We ran DD-PBE0 on HSE06 geometries on a complex of Ga substituting for Al and Mg substituting for Al in AlN (charge 0, spin 1/2, about Cs symmetry, nucleus: Mg with 4 N at 1.99 to 2.24 Å, part of the defect, 2.24 Å from the atom with the most spin) (remark: the isotropic part lacks core polarization) and found that its isotropic HFCC of magnesium-25 is 8.76 MHz and its axial component b of the ²⁵Mg hyperfine tensor (A∥ = A_iso + 2b) is -1.77 MHz.
We ran HSE06 on r2SCAN geometries on GaP (F-43m) at a substitutional Ge doping level of 7.7×10²⁰ cm⁻³ (P-site dopant fraction x = 3.12%) (neutral dopants on a regular lattice, r2SCAN cell of the dopant-free crystal, SOC off) (remark: this method missed its lab check) and found that its rigid-band m*_opt of the dopant-free host at matched hole concentration is 0.451 mₑ and its unscreened plasma frequency ħω_p (rigid-band model of the undoped host, same hole density) is 1.54 eV.
When vacancy-mediated Ag diffusion in ZrC (space group Fm-3m) (substitutional on the Zr site, paired with V_Zr) is calculated with PBEsol on r2SCAN geometries (remark: not checked against measurements; a lower resting form isn't counted), the solute–vacancy binding energy (positive = attractive) is 3.48 eV.
When Rh(C2H4)2* → Rh(C2H4)* + C2H4* on the Al/Rh-terminated RhAl(110) surface with 11.9 preadsorbed Al atoms/nm² (supercell area of 1.01 nm²) is calculated with harmonic transition-state theory on RPBE//rev-vdW-DF2, the log10 k_fwd (s⁻¹) at 200 °C is 3.8, the log10 k_fwd (s⁻¹) at 300 °C is 5.1, the log10 k_fwd (s⁻¹) at 400 °C is 6.1 and the log10 of the reverse rate coefficient in s⁻¹ per surface site at 300 °C, for unit coverages of the reacting species is -1.2.
We ran transition-state theory on HSE06-D3(BJ)//r2SCAN+rVV10 on the reaction SiH2Br2(g) → SiH2Br* + Br* (dissociative adsorption; SiH2Br goes to the Si rest atom and Br to the Si adatom) at an adatom and the nearest rest atom (bare Si and bare Si) on clean Si(111)-(2×2) adatom reconstruction (1.54 nm² supercell) (remark: r2SCAN+rVV10 missed its lab check on barriers; a lower path may exist) and found that its log10 k_ads→TS (k in s⁻¹) at 800 °C is 10.7 and its log10 k_ads→TS (k in s⁻¹) at 1000 °C is 11.0.
When the cleavage of CCCHC(CF)O* into CCCHC(C)O* and F* on the Al/Cu-terminated (101) surface of θ-phase CuAl2 is calculated with r2SCAN+rVV10//rev-vdW-DF2 (remark: not checked against measurements), the reaction energy with each species adsorbed separately is -2.04 eV.
When the ligand transfer O* + CF4 → O-CF3* + F*, which hands F to a top In atom (originally bonded to 5 O) on bare bixbyite In2O3(111) (1.78 nm² cell) is calculated with HSE06-D3(BJ)//r2SCAN+rVV10 (remark: not checked against measurements; the ligand ends on another atom), the Ea from the adsorbed state is 2.79 eV, the energy of the TS referenced to the separated reactants is 2.54 eV, the transition-state energy relative to the final state, ETS − EFS is 4.33 eV and the overall energy barrier (largest energy rise from any state to any later state) is 2.79 eV.
When N vacancy close to the Si(111)/Si3N4 interface (2.4 Å from interface 1 in a-Si3N4, coordinated by 3 Si) is calculated with HSE06 (remark: one site in one model; one charge is only metastable; the defect moves or rebonds away from this site; this method missed its lab check), the (0/-1) charge transition level above the a-Si3N4 VBM is 1.30 eV and the (0/-1) charge transition level below the CBM of amorphous Si3N4 is 3.14 eV.
When rhenium-doped 2H-MoS2 (P63/mmc) at a doping level of 7.7×10²⁰ atoms/cm³ (4.17% Mo-site substitution) (non-SOC calculation, bulk layered phase, ordered array of charge-neutral dopants, undoped lattice constants from r2SCAN+rVV10) is calculated with LAK on r2SCAN+rVV10 geometries (remark: not checked against measurements), the mean E − E_VBM of the Re d level in the CB is 1.35 eV, the bottom of the Re d level in the conduction band, measured from the valence band maximum is 1.22 eV, the upper edge of the Re d level in the conduction band relative to the VBM is 1.47 eV, the Re d-level occupancy (level in the CB) is 0.0 % and the fraction of the conduction-band Re d level localized on Re is 28 %.
We ran HSE06 on an interstitial O atom close to the interface between SiO2 and Si(001) (model no. 2) (5.7 Å from interface 2 on the a-SiO2 side, q = 0: 1 O + 1 Si neighbours, q = -2: 2 Si neighbours) (remark: one site in one model) and found that its net magnetic moment (spin only) in charge state -1 is 1 Bohr magnetons, its length of the shortest bond formed by the O atom, with Si, charge state -1 is 1.708 Å, its IAO charge of the O atom, charge state -1 is -0.58 e and its largest Hirshfeld atomic magnetic moment, on O, in charge state -1 is 0.85 Bohr magnetons.
We ran r2SCAN+rVV10 on a bilayer of GaSe-type GaInSe2 (Se-Ga-In-Se from the bottom) on GaSe-type GaInSe2 (Se-In-Ga-Se from the bottom) sliding from AbbA BaaB to AbbA CbbC stacking (sites labeled bottom to top, uppercase for anions and lowercase for cations) (remark: not checked against measurements; rough, as the fitted sliding curve is poor; the shear stress is rough) and found that its peak interlayer shear stress (out of AbbA CbbC stacking) is 318 MPa.
We ran r2SCAN on one impact of a neutral 25 eV F atom on bare monoclinic HfO2(-111) (incident along the normal, on a line that passes 0.80 Å from O 1.2 Å below the top and 1.59 Å from Hf 1.2 Å below the top, slab at 0 K) (remark: not checked against measurements; one trajectory, not a mean) and found that its ΔE_lasting = E(relaxed slab with F) + E(whatever left it, at rest) − E(untouched slab) − E(free F) is -1.43 eV.
When Si on Zr's site next to interstitial F in monoclinic ZrO2 (space group P21/c) (charge -1, C1 symmetry, local vibrational mode: the highest of 4, shared by the defect's Si and F) is calculated with r2SCAN (remark: its lab check passed, but had no case like this), the Δω_harm (²⁸Si→³⁰Si at defect Si) is -16.2 cm-1 and the ¹⁶O → ¹⁸O isotope shift of the harmonic frequency for an O atom 1.60 Å from the defect Si atom is -7.7 cm-1.
We ran r2SCAN-D4//ωB97X-D3(BJ) on the gas-phase ion-pair formation e⁻ + MoO2(NH2)(iPr-amd) → MoO2(iPr-amd)⁺ + NH2⁻ + e⁻ (iPr-amd: N,N'-diisopropylacetamidinato) (remark: not checked against measurements) and found that its thermochemical threshold Eth(0 K) is 9.16 eV.
When CF2 on GaN(10-10) with NH2 on all top Ga sites and H on all top N sites, one per site (coverage 1.01 per nm², reacted: CH2NF2 (with NH2 from the surface, on Ga)) is calculated with ωB97M-V//r2SCAN+rVV10 (remark: not checked against measurements; other products may be lower), the reactive adsorption energy relative to the gas-phase molecule (negative = exothermic) is -2.11 eV.
We ran r2SCAN+rVV10 with HSE06 band edges on a Pd interstitial defect in InSb (under the most favourable growth conditions for the dopant, Δμ_Pd = -0.9 eV relative to the elemental phase) (remark: an unsure finite-size correction; a lower state may be missing; the defect may not keep this charge in a larger cell; not checked against measurements) and found that its formation energy in the +3 charge state with the Fermi level at the valence band maximum is 2.24 eV, its formation energy in the +2 charge state with the Fermi level at the valence band maximum is 1.55 eV and its formation energy in the +1 charge state with the Fermi level at the valence band maximum is 1.41 eV.